Relaxed structures from a DFT study of C on Si's site near the interface of nitrided SiO2 on the polar faces of 4H-SiC

They can include metastable forms and reference structures, such as a clean host or a free molecule. Learned potentials proposed many of the starting structures, and made any amorphous part.

A periodic cell (C167H6N26O124Si243, charge -1, net moment 1 μB), relaxed in HSE06:
566
Lattice="10.6704 11.089 0 -11.524 11.089 0 -0.4669 -0.38 26.8402" pbc="T T T"
C -3.533 11.789 0.561
C 7.565 11.789 0.555
C 3.29 7.294 0.708
C 0.206 7.946 0.696
C 1.606 13.149 0.734
C -9.491 13.151 0.728
C 2.864 18.378 0.702
C -0.221 19.032 0.692
C -0.965 2.94 0.817
C -4.759 6.518 0.766
C -1.393 14.027 0.823
C -5.187 17.607 0.769
C 1.217 5.061 0.882
N -2.721 8.786 0.912
N 8.373 8.785 0.908
N -5.688 9.564 0.891
N 5.406 9.566 0.894
N -0.551 10.97 0.923
N 10.546 10.969 0.914
N -6.514 12.466 0.945
N 4.581 12.466 0.949
C 0.789 16.147 0.886
N -1.848 5.824 1.029
N -8.644 10.248 0.958
N 2.451 10.249 0.966
N -4.427 14.698 0.995
N 6.67 14.697 0.993
N -7.327 15.375 0.995
N 3.769 15.372 0.998
N -2.276 16.912 1.032
Si -6.069 7.854 1.306
Si 5.027 7.855 1.309
Si -1.05 9.287 1.319
Si -3.992 10.006 1.278
Si 7.104 10.007 1.276
Si -1.793 12.222 1.332
Si 9.305 12.222 1.324
Si 1.567 19.637 1.344
Si -1.478 20.375 1.312
Si 0.768 3.334 1.441
Si 2.948 5.519 1.445
Si -3.05 7.077 1.424
Si 1.993 8.551 1.352
Si -6.955 10.757 1.383
Si 4.14 10.758 1.389
Si -9.944 11.412 1.373
Si 1.152 11.413 1.383
Si -4.84 12.992 1.371
Si 6.257 12.991 1.369
Si -7.761 13.68 1.382
Si 3.335 13.678 1.388
Si 0.34 14.421 1.448
Si 2.52 16.605 1.445
Si -3.478 18.165 1.425
Si -2.321 4.137 1.452
Si -0.16 6.251 1.486
Si -2.748 15.225 1.457
Si -5.68 15.868 1.458
Si 5.417 15.867 1.457
Si -0.587 17.338 1.486
C -6.104 7.774 3.215
C 4.993 7.774 3.218
C 1.992 8.498 3.245
C -0.971 9.239 3.227
C -3.968 10.03 3.201
C 7.129 10.03 3.199
C -1.841 12.223 3.232
C 9.256 12.222 3.221
C 1.566 19.584 3.236
C -1.399 20.326 3.217
C 0.748 3.336 3.302
C -2.266 4.089 3.313
C 2.883 5.566 3.309
C -0.119 6.29 3.333
C -3.119 7.058 3.295
C -6.953 10.733 3.262
C 4.142 10.734 3.27
C -9.945 11.468 3.256
C 1.152 11.469 3.268
C -4.812 12.946 3.257
C 6.284 12.945 3.256
C -7.809 13.682 3.27
C 3.287 13.681 3.278
C 0.32 14.423 3.311
C -2.693 15.177 3.32
C -5.667 15.919 3.32
C 5.43 15.919 3.319
C 2.456 16.654 3.31
C -0.547 17.376 3.333
C -3.547 18.146 3.295
Si 0.299 1.607 3.886
Si 2.455 3.83 3.923
Si -0.55 4.562 3.933
Si -3.54 5.33 3.936
Si 4.583 6.064 3.922
Si 1.591 6.787 3.923
Si -1.408 7.539 3.92
Si -4.4 8.299 3.876
Si 6.698 8.3 3.876
Si -7.389 9.006 3.875
Si 3.709 9.007 3.881
Si 0.721 9.739 3.889
Si -2.26 10.487 3.863
Si 8.838 10.487 3.855
Si -5.247 11.23 3.892
Si 5.851 11.23 3.894
Si -8.235 11.96 3.896
Si 2.861 11.96 3.909
Si -0.127 12.694 3.902
Si -3.118 13.442 3.907
Si 7.981 13.442 3.9
Si -6.096 14.18 3.912
Si 5.002 14.179 3.913
Si 2.028 14.92 3.929
Si -0.977 15.651 3.939
Si -3.968 16.419 3.94
Si 4.156 17.154 3.921
Si 1.164 17.876 3.92
Si -1.836 18.627 3.917
Si 0.295 20.826 3.875
C 0.297 1.61 5.767
C 2.448 3.835 5.801
C -0.549 4.57 5.806
C -3.54 5.326 5.812
C 4.579 6.064 5.805
C 1.587 6.791 5.808
C -1.41 7.537 5.803
C -4.405 8.284 5.78
C 6.694 8.285 5.78
C -7.389 9.006 5.778
C 3.71 9.005 5.783
C 0.726 9.736 5.783
C -2.264 10.48 5.765
C 8.836 10.48 5.756
C -5.249 11.229 5.788
C 5.85 11.228 5.79
C -8.232 11.965 5.779
C 2.863 11.964 5.799
C -0.128 12.697 5.789
C -3.114 13.441 5.796
C 7.985 13.441 5.787
C -6.091 14.184 5.796
C 5.007 14.184 5.798
C 2.021 14.926 5.809
C -0.976 15.659 5.814
C -3.969 16.416 5.817
C 4.153 17.155 5.804
C 1.159 17.881 5.804
C -1.838 18.626 5.798
C 0.298 20.822 5.762
Si 0.735 3.333 6.406
Si -2.263 4.084 6.411
Si 2.875 5.561 6.424
Si -0.128 6.302 6.418
Si -3.121 7.051 6.426
Si -6.106 7.788 6.427
Si 4.994 7.785 6.428
Si 2.008 8.513 6.43
Si -0.982 9.258 6.42
Si -3.973 10 6.417
Si 7.131 10 6.414
Si -6.959 10.733 6.414
Si 4.143 10.73 6.421
Si -9.943 11.46 6.371
Si 1.154 11.459 6.406
Si -1.836 12.199 6.403
Si 9.265 12.2 6.391
Si -4.821 12.949 6.427
Si 6.283 12.949 6.425
Si -7.797 13.688 6.413
Si 3.303 13.691 6.42
Si 0.309 14.426 6.418
Si -2.693 15.175 6.417
Si -5.675 15.913 6.434
Si 5.425 15.915 6.43
Si 2.449 16.657 6.425
Si -0.556 17.396 6.418
Si -3.546 18.142 6.43
Si 1.577 19.605 6.422
Si -1.405 20.347 6.41
C -9.941 11.454 8.223
C -1.403 1.107 8.262
C 0.735 3.333 8.279
C -2.269 4.09 8.28
C -5.25 4.826 8.314
C 2.876 5.558 8.299
C -0.132 6.305 8.291
C -3.12 7.047 8.315
C -6.111 7.785 8.316
C 4.993 7.779 8.315
C -9.098 8.517 8.313
C 2.006 8.511 8.323
C -0.981 9.259 8.309
C -3.98 9.997 8.309
C 7.132 9.997 8.304
C -6.964 10.734 8.304
C 4.143 10.728 8.314
C 1.158 11.454 8.282
C -1.837 12.193 8.278
C -4.824 12.952 8.314
C 6.286 12.952 8.311
C -7.793 13.69 8.286
C 3.31 13.697 8.295
C 0.31 14.428 8.295
C -2.699 15.18 8.285
C -5.682 15.91 8.321
C 2.45 16.661 8.301
C -0.561 17.403 8.291
C -3.542 18.14 8.321
C -1.402 20.351 8.296
Si -1.001 2.836 8.865
Si -3.964 3.596 8.938
Si 1.163 5.081 8.894
Si -1.831 5.805 8.934
Si -4.831 6.554 8.949
Si -2.693 8.776 8.943
Si -8.683 10.251 8.932
Si -11.624 10.989 8.908
Si -0.544 10.983 8.936
Si -3.544 11.72 8.94
Si 7.576 11.719 8.938
Si 4.577 12.457 8.941
Si -9.494 13.15 8.861
Si 1.611 13.169 8.888
Si -1.433 13.928 8.867
Si -4.397 14.681 8.943
Si 0.736 16.192 8.893
Si -2.256 16.897 8.938
Si -3.1 19.871 8.947
Si -7.819 7.298 8.965
Si 3.288 7.275 8.96
Si 0.292 8.018 8.951
Si -5.696 9.506 8.957
Si 5.427 9.497 8.951
Si 2.433 10.235 8.956
Si -6.536 12.455 8.951
Si -7.39 15.404 8.959
Si 3.716 15.425 8.952
Si -5.252 17.636 8.951
Si -0.135 19.119 8.957
C -1.012 2.837 10.71
C -9.534 12.951 10.728
C 1.626 13.157 10.745
C -1.439 13.925 10.712
C 0.737 16.205 10.749
C -3.957 3.604 10.827
C 1.169 5.054 10.752
C -1.83 5.803 10.829
C -4.835 6.559 10.841
C -2.702 8.788 10.832
C 5.428 9.486 10.848
C -8.833 10.383 10.848
C -0.534 10.989 10.835
C -11.426 11.051 10.816
C -3.543 11.726 10.832
C 7.619 11.719 10.831
C -6.54 12.457 10.847
C 4.583 12.459 10.832
C -4.389 14.684 10.833
C -2.251 16.893 10.835
C -5.247 17.632 10.843
C -3.066 19.901 10.84
C -7.845 7.327 10.87
C 3.279 7.259 10.862
C 0.279 8.005 10.852
C -5.743 9.512 10.858
C 2.429 10.227 10.863
C -7.411 15.371 10.865
C 3.715 15.438 10.856
C -0.15 19.111 10.864
C -9.939 11.475 11.046
Si 0.308 14.428 11.137
Si 0.74 3.249 11.158
Si -2.226 4.063 11.435
Si -3.114 7.052 11.433
Si -1.818 12.232 11.43
Si -4.835 12.962 11.45
Si 6.304 12.961 11.437
Si -2.661 15.155 11.438
Si -3.518 18.153 11.439
Si -1.297 1.142 11.45
Si -5.233 4.831 11.477
Si 2.837 5.52 11.493
Si -0.117 6.253 11.482
Si -6.132 7.772 11.5
Si 4.987 7.75 11.494
Si 1.984 8.489 11.482
Si -9.156 8.578 11.512
Si -0.985 9.275 11.467
Si -4.011 10.011 11.457
Si 7.143 10.008 11.457
Si 4.149 10.728 11.459
Si -7.047 10.767 11.498
Si 1.166 11.483 11.498
Si -7.878 13.615 11.5
Si 3.286 13.699 11.458
Si -5.677 15.895 11.48
Si 2.408 16.662 11.491
Si -0.548 17.375 11.493
Si -1.335 20.424 11.5
C 0.748 3.284 12.88
C 0.308 14.421 12.859
C -1.346 1.175 13.34
C -2.189 4.053 13.345
C -3.101 7.062 13.294
C -3.996 10.015 13.34
C 7.118 10.015 13.341
C 4.14 10.715 13.347
C -1.795 12.26 13.322
C -4.843 12.974 13.317
C 6.267 12.976 13.302
C -3.521 18.152 13.301
C -5.191 4.836 13.389
C 2.822 5.502 13.422
C -0.128 6.25 13.423
C -6.137 7.729 13.418
C 4.97 7.723 13.412
C -9.15 8.51 13.401
C 1.966 8.485 13.365
C -0.985 9.31 13.37
C -6.995 10.725 13.398
C -7.854 13.681 13.415
C 3.265 13.706 13.363
C -2.621 15.139 13.351
C -5.626 15.917 13.386
C 2.395 16.6 13.423
C -0.558 17.341 13.441
C -1.394 20.414 13.414
C 1.167 11.508 13.481
Si -2.67 2.355 13.91
Si 2.202 3.735 13.9
Si -0.36 4.374 13.881
Si -3.427 5.331 13.913
Si -1.417 7.579 13.941
Si 3.683 8.984 13.92
Si -2.291 10.552 13.926
Si 5.836 11.254 13.937
Si -0.067 12.931 13.879
Si -3.115 13.446 13.92
Si 1.785 14.831 13.872
Si -0.8 15.474 13.888
Si -3.867 16.42 13.913
Si 0.398 1.812 13.977
Si -6.547 5.969 14.049
Si 4.547 5.959 14.048
Si -4.404 8.267 13.963
Si 6.703 8.271 13.964
Si -7.434 8.988 13.952
Si 8.821 10.565 13.95
Si -5.284 11.254 13.957
C -9.966 11.527 13.974
Si 2.91 11.982 13.993
Si -6.114 14.212 13.994
Si 5.002 14.219 13.979
Si -1.84 18.683 13.964
Si 1.563 6.727 14.072
Si 0.717 9.745 14.054
Si -8.249 11.97 14.143
Si 1.131 17.828 14.085
Si -10.376 9.801 14.175
C 0.714 3.386 15.194
C 0.312 14.385 15.168
H -4.381 8.261 15.443
H 6.712 8.265 15.444
O -3.137 5.461 15.527
O 3.479 8.944 15.541
O -3.588 16.528 15.53
O -2.711 2.199 15.552
O -7.615 8.881 15.577
O -2.498 10.729 15.566
O 8.543 10.744 15.584
O 3.212 12.065 15.618
O -3.087 13.274 15.559
O 4.547 5.673 15.69
N -1.584 7.78 15.656
N -5.162 11.505 15.699
N 5.872 11.509 15.68
O -7.777 12.086 15.733
N 4.946 14.196 15.742
O 4.127 16.765 15.689
N -2.021 18.831 15.683
N 0.733 9.437 15.801
N -6.083 14.216 15.758
N 1.622 6.803 15.853
N 1.201 17.812 15.873
N 0.311 20.407 15.898
Si -3.545 11.837 16.183
Si 7.495 11.856 16.178
H 0.697 3.412 16.282
Si -8.963 8.36 16.315
Si 2.122 8.444 16.273
Si -6.366 12.585 16.329
Si 4.628 12.56 16.278
H 0.297 14.352 16.256
Si -2.111 6.332 16.421
Si -2.537 17.371 16.423
O -0.751 5.461 16.725
Si -0.618 8.784 16.684
Si -6.501 15.589 16.729
Si 4.588 15.585 16.723
O -1.177 16.475 16.685
Si -1.042 19.79 16.743
Si 0.606 6.267 17.171
Si 0.173 17.277 17.18
O -4.97 5.171 17.704
O -2.887 6.793 17.732
O 0.037 7.699 17.714
O -5.416 16.278 17.728
O -8.487 8.302 17.841
O 2.582 8.449 17.802
O -1.315 9.698 17.825
O -3.546 11.942 17.766
O 7.483 11.977 17.758
O -7.593 15.007 17.826
O 3.502 15.023 17.834
O -3.283 17.813 17.759
O -0.43 18.676 17.768
O 4.47 12.607 17.895
O -1.756 20.718 17.864
O -6.476 12.659 17.954
Si -4.219 6.347 18.511
Si -4.638 17.435 18.53
O 1.158 5.671 18.602
O 0.717 16.676 18.617
O -5.145 7.662 18.698
O 5.993 7.689 18.692
Si -7.486 13.67 18.748
Si 3.568 13.676 18.743
O 0.299 0.626 18.808
O -0.149 11.748 18.833
O -8.945 13.002 18.912
O 2.084 13.081 18.954
Si -1.081 10.471 19.218
Si -1.503 21.547 19.216
Si 2.473 8.865 19.339
O -5.06 10.325 19.297
O 6.043 10.349 19.311
O -9.038 10.353 19.332
Si -3.89 11.455 19.255
Si 7.207 11.483 19.256
Si -8.624 8.794 19.351
O 2.075 10.43 19.381
Si -9.771 11.782 19.523
Si 1.294 11.836 19.566
Si -5.562 8.832 19.734
Si 5.548 8.851 19.727
O -2.522 10.817 19.79
O 8.589 10.866 19.77
O -3.643 5.808 19.915
O -4.092 16.9 19.948
Si 0.689 6.388 20.017
O -7.148 8.767 19.999
O 3.957 8.784 19.959
Si 0.249 17.425 20.019
O -0.947 6.217 20.123
O 1.443 7.845 20.079
O -4.111 12.792 20.132
O 6.985 12.822 20.13
O -1.387 17.274 20.133
O 1.007 18.879 20.1
O -6.931 13.905 20.242
O 4.184 13.871 20.217
O -0.367 9.824 20.564
O -0.809 20.906 20.575
Si -2.286 5.516 20.742
O -2.607 14.954 20.84
Si -2.725 16.582 20.752
O -2.171 3.888 20.855
O -4.87 8.462 21.139
O 6.218 8.475 21.14
O -10.06 11.935 21.127
O 0.993 11.97 21.166
Si -3.185 2.71 21.328
Si -3.61 13.774 21.327
O 1.194 5.681 21.393
O 0.752 16.719 21.399
Si -6.401 13.7 21.747
Si 4.697 13.7 21.734
Si -10.874 10.698 21.816
Si 0.215 10.693 21.827
O -4.975 14.456 21.89
O 6.112 14.477 21.879
O -2.53 6.118 22.213
O -3.479 10.41 22.172
O 7.649 10.406 22.16
O -6.094 12.16 22.168
O 5.02 12.167 22.169
O -2.955 17.167 22.233
O -2.469 1.841 22.495
Si -4.482 9.202 22.502
Si 6.634 9.208 22.497
O -2.881 12.915 22.495
O -0.548 0.112 22.755
O -9.839 9.934 22.805
O 1.269 9.935 22.799
O -0.99 11.149 22.774
O -7.519 14.209 22.777
O 3.563 14.205 22.753
Si 1.296 5.785 22.996
Si -2.547 11.416 23.007
Si 8.561 11.432 22.996
Si 0.86 16.853 22.998
O -5.767 9.812 23.257
O 5.36 9.824 23.266
O -3.759 8.145 23.439
O 7.355 8.139 23.422
O 1.844 4.372 23.522
Si -3.362 6.597 23.489
O 2.341 6.921 23.463
Si -6.233 11.323 23.545
Si 4.876 11.33 23.545
O 1.414 15.45 23.543
Si -3.79 17.676 23.493
O 1.903 17.997 23.454
O -4.691 5.696 23.687
O -5.129 16.789 23.691
O -0.088 6.113 23.752
O -0.522 17.19 23.755
O -7.789 11.298 23.895
O 3.317 11.3 23.882
Si 3.188 3.669 24.042
Si 2.765 14.746 24.037
Si -9.062 10.362 24.165
Si 2.043 10.368 24.16
O -2.892 11.104 24.575
O 8.208 11.115 24.562
O -6.52 7.311 24.669
O 4.584 7.324 24.689
O 4.188 4.696 24.79
Si -5.804 5.864 24.835
Si 5.289 5.871 24.843
O -2.45 6.533 24.8
Si -8.114 7.517 24.79
Si 2.989 7.529 24.801
O -5.37 11.95 24.785
O 5.727 11.962 24.789
O 3.777 15.766 24.778
O -2.884 17.619 24.81
O -8.548 9.047 24.924
O 2.559 9.06 24.929
Si -0.966 6.051 25.109
O -10.007 11.232 25.135
O 1.095 11.234 25.131
O -8.881 13.638 25.074
O 2.228 13.628 25.076
Si -1.399 17.132 25.111
O -0.046 2.171 25.23
O -0.469 13.259 25.236
O -2.815 2.367 25.366
O -3.242 13.448 25.369
O -1.114 4.474 25.488
Si -3.912 11.949 25.525
Si 7.189 11.955 25.519
O -1.549 15.556 25.493
Si 1.43 1.661 25.694
Si 1.008 12.749 25.697
Si -1.356 2.915 25.843
Si -1.784 13.998 25.848
O 2.544 6.724 26.144
O -0.298 7.143 26.142
O 2.123 17.8 26.137
O -0.724 18.225 26.14
O -4.995 5.884 26.224
O -5.421 16.97 26.228
H 0.791 4.69 26.634
H 0.362 15.771 26.637
